Calculated properties

Calculations on an individual Ru adatom on Cu(100) at +1.5% (tensile) in-plane biaxial strain with r²SCAN+rVV10 yield a shortest distance to an Cu atom at the transition state of the lowest-barrier hop of 2.35 angstrom, a zTS − z_top(clean) for the lowest-barrier hop of 1.74 angstrom, a Bader partial charge at the lowest-barrier hop's transition state of 0.07 e and an absolute Hirshfeld spin moment of the adatom at the saddle point of the easiest hop of 2.60 μB.